DFT results

Calculations on Cl on O's site in monoclinic ZrO2 (space group P21/c) with HSE06 (remark: the host may rearrange around Cl_O(+3); shallow levels aren't counted) yield a maximum stable charge of 3 e.

Calculations on the Si_Zn-Cu_Zn associate in wurtzite zinc oxide (space group No. 186) with HSE06 (remark: shallow levels aren't counted) yield a maximum stable charge of 2 e and a lowest stable net charge of 1 e.

Calculations on Mo on In's site next to Zn on In's site in bixbyite In2O3 (space group Ia-3) with HSE06 (remark: shallow levels aren't counted) yield a maximum stable charge of 2 e and a lowest stable net charge of 1 e.

With HSE06, we obtain for the Ge_La-Ge_La associate in hexagonal lanthanum oxide (remark: the host may rearrange around Ge_La–Ge_La(+3); shallow levels aren't counted) a maximum stable charge of 3 e.